When an In atom (with a share of the trapped electrons; neighbours O at 2.06, 2.25 and 2.33 Å; nearest metal In at 2.88 Å; 3.65 Å from the defect) at interstitial H (charge -1; as a hydroxyl; nearest metals Zn at 2.4 Å, Zn at 2.5 Å, In at 2.7 Å, Zn at 2.9 Å and Zn at 3.3 Å) in a-InGaZnO (In:Ga:Zn = 5:1:6) is calculated with r2SCAN ΔSCF (remark: not checked against measurements; a learned potential made the glass; it may ionize in a larger cell; metals trap two of the electrons, and in HSE06 such forms are almost never as stable as charge +1; without the cell's charged background, about 0.2 eV higher per unit of positive charge), the E<sub>B</sub>(In 3d) − ⟨E<sub>B</sub>(In 3d, defect-free film)⟩ is -0.37 eV. When a Zn atom (bonded to 4 O; 3.29 Å from the defect) at an O vacancy holding one H (charge +1; as H on metal; the missing O was bonded to 1 In and 2 Ga; nearest metals Ga at 1.8 Å, Ga at 1.8 Å, In at 2.2 Å, Zn at 3.4 Å and In at 3.4 Å) in low-density a-InGaZnO<sub>4</sub> model with ρ = 5.53 g·cm⁻³ is calculated with r²SCAN (remark: such values missed their lab check; a learned potential made the glass), the C_Q(⁶⁷Zn) is 16.5 MHz and the η (EFG) is 0.19. We ran PBE0-D3(BJ)//ωB97X-D3(BJ) on dissociative electron attachment to gas-phase C<sub>2</sub>HCl<sub>3</sub> yielding Cl⁻ and CCl<sub>2</sub>CH (parent molecule: trichloroethylene) (remark: not checked against measurements) and found that its thermodynamic threshold (T = 0 K) is 0.51 eV. When an N vacancy near the interface of Si<sub>3</sub>N<sub>4</sub> on the polar faces of GaN (3.9 Å into the GaN from interface 1, the Ga face, (0001), of GaN against Si3N4, total charge +1, reaction: the N vacancy + H2 → 2 H on its cations) is calculated with r2SCAN + transition-state theory with a kT/h prefactor (remark: one path at one site in one model; not checked against measurements), the log10 of the ZPE-corrected reverse rate constant in s⁻¹ at 125 °C is -14.0 and the log10 of the ZPE-corrected reverse rate constant in s⁻¹ at 400 °C is -2.8. We ran transition-state theory on r2SCAN+rVV10 on the reaction SiMe3(NMe2) → C5H14NSi* + H* (by C-H scission, on the surface's metal atoms; SiMe3(NMe2) = (dimethylamino)trimethylsilane) on Cu(100), with half a layer of Cl in fourfold hollows (c(2×2)) (1.01 nm² cell, gas at 10 Pa) (remark: this method missed its lab check on sticking probabilities) and found that its Arrhenius activation energy of the reaction from the adsorbed state at 250 °C is 1.46 eV, its log₁₀ of the Arrhenius prefactor for the surface reaction starting from the adsorbed state, in s⁻¹, at 250 °C is 11.4, its log10[k(250 °C)/s⁻¹] for the adsorbed precursor state reacting is -2.7, its log10 k<sub>r</sub> (reverse reaction, k<sub>r</sub> in s⁻¹) at 250 °C is 4.9 and its log10 of the reactive uptake coefficient at 250 °C is -14.9. We ran binary-encounter-Bethe (BEB) theory on Hartree-Fock orbitals with an ωB97M-V threshold on gaseous SnCl4(OH2) (name: aquatetrachlorotin) (remark: not checked against measurements) and found that its total electron-impact ionization cross section at 12 eV is 0.138 Å², its total electron-impact ionization cross section at 15 eV is 1.79 Å², its total electron-impact ionization cross section at 20 eV is 5.99 Å², its total electron-impact ionization cross section at 30 eV is 11.7 Å², its total electron-impact ionization cross section at 50 eV is 16.4 Å² and its total electron-impact ionization cross section at 70 eV is 17.3 Å². We ran r²SCAN on the asymmetric 52.2° grain boundary (3 -4 0)/(2 -11 10) (Σ75) in bcc Ta (remark: may depend on the cell's size) and found that its V<sub>exc</sub> per unit area is 0.16 Å and its minimum Ta-Ta distance is 2.59 Å. We ran HSE06 ΔSCF on r2SCAN+rVV10 geometries on an N atom (in a molecule with no bond to the surface; bonded to H, C and N; donating an H bond to O) of intact adsorbed 1,2,4-triazole on α-cristobalite SiO<sub>2</sub>(101) surface with 4.9 single silanol groups per nm² (surface concentration Γ = 0.61 nm⁻²) (remark: its lab check passed, but had no case like this) and found that its N 1s XPS peak position on a binding-energy scale zeroed at the adsorbate-free surface's vacuum level and calibrated with one measured line is 407.62 eV. When a free-standing (100) film of 8 cation layers cut from tetragonal (P42/nmc) HfO2 (indexed on a 3.6 × 3.6 × 5.2 Å cell, with 4 H2O taken up on each face per 37 Å² cell) is calculated with r2SCAN+rVV10 (remark: not checked against measurements; it may have no barrier to the lower form; some molecules are loosely bound and turn easily; sensitive to the arrangement of H; only metastable), the ⟨d<sub>bond</sub>⟩ in cation layer 1 from the higher-E<sub>vac</sub> face is 2.131 Å, the ⟨d<sub>bond</sub>⟩ in cation layer 2 from the higher-E<sub>vac</sub> face is 2.154 Å, the ⟨d<sub>bond</sub>⟩ in cation layer 3 from the higher-E<sub>vac</sub> face is 2.159 Å, the ⟨d<sub>bond</sub>⟩ in cation layer 4 from the higher-E<sub>vac</sub> face is 2.143 Å, the ⟨d<sub>bond</sub>⟩ in cation layer 5 from the higher-E<sub>vac</sub> face is 2.149 Å and the ⟨d<sub>bond</sub>⟩ in cation layer 6 from the higher-E<sub>vac</sub> face is 2.138 Å. We ran ωB97X-D3(BJ) on the product complex of the gas-phase reaction WF6 + SiH(NH2)3 → WHF5 + SiF(NH2)3 (singlet; second reactant: a molecular model of a hydride on nitride; surface modeled: silicon nitride) and found that its d(Si–F) for the bond formed by the reaction is 1.60 Å and its Si-F MBO (bond formed on reaction) is 1.15. When the gas-phase ion-pair formation e⁻ + BH2(NCO) → BH2⁺ + NCO⁻ + e⁻ is calculated with r2SCAN-D4//ωB97X-D3(BJ) (remark: not checked against measurements), the thermodynamic threshold (T = 0 K) is 10.92 eV. When the gas-phase reaction Ru(tmm)(CO)2 + Si(OOH)(OSiH3)3 → RuH(OOSi(OSiH3)3)(tmm)(CO)2 (second reactant: a molecular model of a hydroperoxide; surface modeled: silica; tmm: trimethylenemethane) is calculated with ωB97X-D3(BJ), the Ru Hirshfeld charge (first reactant) is 0.34 e, the H–O bond length (reacting bond, second reactant) is 0.97 Å and the Mayer bond order of the second reactant's reacting hydrogen–oxygen bond is 0.96. When a pair made of nitrogen-site arsenic and nitrogen-site oxygen in gallium nitride (in the q = +1 charge state) is calculated with r²SCAN (remark: such values missed their lab check), the initial-state E<sub>B</sub>(defective) − E<sub>B</sub>(pristine) for N 1s, averaged over 2 atoms 3.5 Å from the defect center is 0.52 eV, the initial-state N 1s core-level binding energy shift relative to the pristine crystal for an atom 3.9 Å from the defect center is 0.56 eV, the initial-state E<sub>B</sub>(defective) − E<sub>B</sub>(pristine) for N 1s, averaged over 2 atoms 4.1 Å from the defect center is 0.46 eV and the initial-state E<sub>B</sub>(defective) − E<sub>B</sub>(pristine) for N 1s, averaged over 2 atoms 4.5 Å from the defect center is 0.45 eV. When the breaking of the Si–N bond by two molecules of aqueous HF in a SiF<sub>3</sub>-NHSiH<sub>3</sub> cluster representing silicon nitride (3 extra explicit H2O, [preassociated etchant] = 1 M, associative mechanism) is calculated with LC-ωPBE-D3(BJ)/SMD//B3LYP-D4 (remark: this method missed its lab check; rough, as its top isn't a saddle; ωB97M-V's Si-N barriers are far below those from measured etch rates), the Gibbs free energy barrier at 25 °C (largest rise from the reactants or any preceding minimum) is 43.9 kJ/mol and the log10 of the Eyring rate constant per bond (s⁻¹) at 25 °C and 1 M preassociated etchant is 5.1. We ran RPBE//PBE0-D3(BJ) on the gas-phase reaction SiCl3CH2CHCH2 → CH2CHCH2Cl + SiCl2 (remark: the same calculation in ωB97M-V missed its lab check on main-group barriers) and found that its transition-state enthalpy relative to reactants at 298 K, one step is 283.7 kJ/mol. We ran ωB97M-V/SMD//B3LYP-D4 on the oxidation of the Si-Si linkage in SiH<sub>2</sub>(OH)-SiF<sub>3</sub> (a molecular model of silicon) in aqueous media with H<sub>2</sub>O<sub>2</sub> as the oxidant (stepwise oxidation mechanism, 3 additional explicit waters, etchant concentration 1 mol/L) (remark: this method missed its lab check; the change with temperature is unreliable) and found that its Gibbs free energy barrier at 80 °C (largest rise from the reactants or any preceding minimum) is 62.1 kJ/mol and its base-10 logarithm of the per-bond Eyring rate in s⁻¹ at 80 °C and an etchant concentration of 1 mol L⁻¹ is 3.7. We ran PBEsol on r2SCAN+rVV10 cells on amorphous sp²-bonded BN (remark: the glass is a bond-switching model) and found that its computed band gap including tail states is 1.99 eV. We ran CCSD(T)//ωB97X-D3(BJ) on the gas-phase dissociative electron attachment e⁻ + ZrCpCl → ZrCl⁻ + Cp (remark: not checked against measurements) and found that its thermodynamic threshold (T = 0 K) is 3.92 eV. We ran harmonic transition-state theory on r2SCAN+rVV10//rev-vdW-DF2 on the elementary step AlHI<sub>2</sub>* → AlI<sub>2</sub>* + H* at the Al/Co-terminated (110) surface of CoAl (remark: the same calculation in rev-vdW-DF2 missed its lab check on barriers; only an estimate, as no saddle converged; the slab's lower magnetic state isn't used) and found that its log10 of the reaction probability per incident gas molecule at 300 °C is 0.0. We ran r2SCAN-D4//ωB97X-D3(BJ) on the gas-phase dissociation Rh(Me-amd)(CO)2 → Rh(CO)2 + Me-amd (Me-amd: N,N'-dimethylacetamidinato) (remark: not checked against measurements) and found that its bond dissociation energy D_0 is 3.81 eV. When the gas-phase reaction Rh(hfac)(cod) + NH3 → Rh(NH2)(cod) + Hhfac (cod: 1,5-cyclooctadiene, hfac: hexafluoroacetylacetonato) is calculated with r2SCAN-D4//PBE0-D3(BJ) (remark: not checked against measurements), the 298 K reaction enthalpy is 203.4 kJ/mol. When CH2NH adsorbed on Al-terminated θ-CuAl2(001) is calculated with optB88-vdW//rev-vdW-DF2 (remark: the same calculation in rev-vdW-DF2 missed its lab check on binding energies), the adsorption free energy in the harmonic approximation at 200 °C and 10 Pa is -1.23 eV, the adsorption free energy in the harmonic approximation at 300 °C and 10 Pa is -0.95 eV and the adsorption free energy in the harmonic approximation at 400 °C and 10 Pa is -0.68 eV. When the electron-attachment-induced fragmentation of vapor-phase HfH<sub>2</sub>Cl<sub>2</sub> into HfHCl<sub>2</sub>⁻ and neutral H is calculated with PBE0-D3(BJ)//ωB97X-D3(BJ) (remark: not checked against measurements), the thermodynamic threshold (T = 0 K) is 2.16 eV. When the reaction CH<sub>3</sub>NC(CH<sub>3</sub>)NCH<sub>2</sub>* + O* → CH<sub>3</sub>NC(CH<sub>3</sub>)NCH* + OH* on the Ru(10-11) surface is calculated with rev-vdW-DF2 (remark: not checked against measurements), the surface reaction energy ΔE, each adsorbate in its own cell is 0.03 eV.